When La_Y (next to 2 Pt, 1 S and 3 Se) in Pt1 S1 Se2 Y4 (space group P2/m, no. 10) (1 in 16) is calculated with r2SCAN meta-GGA, the N(E) within ~0.4 eV of E_F is 0.532 states/eV per atom. We ran LAK on Ge1 Ni3 Pd2 Si3 (space group Amm2, no. 38) and found that its N(E) within ~0.4 eV of E_F is 0.351 states/eV per atom. We ran HISS on neutral Sn_Si (site 4 of 5) in C1 Si5 Sn2 (space group Pm, no. 6) (32-atom cell) and found that its N(E) within ~0.4 eV of E_F is 0.162 states/eV per atom. When Ir2 V1 W1 (space group P4/mmm, no. 123) is calculated with DFT (PBEsol), the N(E) within ~0.4 eV of E_F is 0.797 states/eV per atom. We ran HISS on Ag_Rh in Hf1 Rh1 Sc1 Zn1 (space group F-43m, no. 216) (1 in 8) and found that its N(E) within ~0.4 eV of E_F is 0.390 states/eV per atom. We ran DFT (PBEsol) on Ni1 Si2 Zr1 (space group Cmcm, no. 63) (remark: doubtful: it relaxed to a cell whose proportions differ from the given one's by over 8%) and found that its N(E) within ~0.4 eV of E_F is 0.248 states/eV per atom. We ran HSE06 hybrid DFT on Si_Zn in N1 Ti2 Zn1 (space group P63/mmc, no. 194) (1 in 8) and found that its N(E) within ~0.4 eV of E_F is 0.318 states/eV per atom. When K_Ba in Ba1 Fe1 Ni1 P2 (space group Imm2, no. 44) (1 in 6) is calculated with r2SCAN meta-GGA, the N(E) within ~0.4 eV of E_F is 0.499 states/eV per atom, the total magnetic moment per cell is 0.001 μ_B and the largest single-site spin moment (m_max) is 2.367 μ_B.